First-principles data

## MnC18N5H16O4 (space group P-1), +4.5% uniaxial strain parallel to [001]
r2SCAN+rVV10 results
lowest optical-branch frequency at the BZ center (negative for an imaginary mode): 40.23 cm-1

## Sn4CuPt3Ba2 (space group P-4m2)
DFT-PBEsol results
lowest optical-branch frequency at the BZ center (negative for an imaginary mode): -43.41 cm-1

## In4Pd6AgAu (space group P3m1)
MACE-MPA-0 (machine-learned potential) results
lowest optical-branch frequency at the BZ center (negative for an imaginary mode): 34.25 cm-1

## SnNi9Fe2 (space group P4/mmm)
MACE-MPA-0 (machine-learned potential) results
lowest optical-branch frequency at the BZ center (negative for an imaginary mode): 98.36 cm-1

## Zr4N (space group Cmce)
MACE-MPA-0 (machine-learned potential) results
lowest optical-branch frequency at the BZ center (negative for an imaginary mode): 65.62 cm-1

## Zn2PbMg3S6 (space group P1)
PET-OMAD-S (machine-learned potential) results
lowest optical-branch frequency at the BZ center (negative for an imaginary mode): 32.31 cm-1

## Sn2Co4Mn3 (space group P-3m1)
PET-OMat-S (machine-learned potential) results
lowest optical-branch frequency at the BZ center (negative for an imaginary mode): 88.98 cm-1

## ordered Mg0.25Zn0.75Se (space group P-43m)
PET-MAD-S 1.6+D3(BJ) (machine-learned potential) results
lowest optical-branch frequency at the BZ center (negative for an imaginary mode): 72.54 cm-1

## Pb2TiSrO6 (space group P4mm)
MACE-MPA-0 (machine-learned potential) results
remark: doubtful: it relaxed to a cell whose proportions differ from the given one's by over 8%
lowest optical-branch frequency at the BZ center (negative for an imaginary mode): -48.45 cm-1

## AlCoFe (space group I4mm)
DFT-PBEsol results
lowest optical-branch frequency at the BZ center (negative for an imaginary mode): 258.0 cm-1

## Cu5Rh (space group R32)
PET-OMat-S (machine-learned potential) results
lowest optical-branch frequency at the BZ center (negative for an imaginary mode): 99.21 cm-1

## ordered Ir2Mg0.5Zn0.5Ti (space group I4/mmm)
PET-MAD-S 1.6 (machine-learned potential) results
lowest optical-branch frequency at the BZ center (negative for an imaginary mode): 88.26 cm-1

## Ti4CuNi2Pt (space group P4mm)
DFT-HSE06 results
lowest optical-branch frequency at the BZ center (negative for an imaginary mode): 46.48 cm-1

## LiNbO3-type MgTiO3 (space group R3c)
DFT-PBEsol results
lowest optical-branch frequency at the BZ center (negative for an imaginary mode): 239.8 cm-1
average high-frequency dielectric constant: 5.146
zero-frequency electronic refractive index (directional average): 2.268
linear birefringence (e-ray index minus o-ray index): -0.115
observed: MgTiO3 (geikielite (hexagonal), R-3): refractive index 2.19 (mean index)

## PtTi3S8 (space group R-3m)
PET-OMat-S+D3(BJ) (machine-learned potential) results
lowest optical-branch frequency at the BZ center (negative for an imaginary mode): -122.9 cm-1

## PtRh2Y3 (space group P4/mmm)
PET-OMAD-S (machine-learned potential) results
lowest optical-branch frequency at the BZ center (negative for an imaginary mode): 57.70 cm-1